Computed values

r2SCAN meta-GGA gives Hf₆PtAl₂ (P6̄2m, no. 189) a density of 12.09 g/cm³, an energy above competing phases of -7 meV/atom, a cohesive energy of 6.19 eV/atom and a states at Fermi level of 0.70 per eV per atom.
HSE06 hybrid DFT predicts that Ag₂HgSiSe₃S (P1, no. 1) has a theoretical least direct gap of 1.83 eV.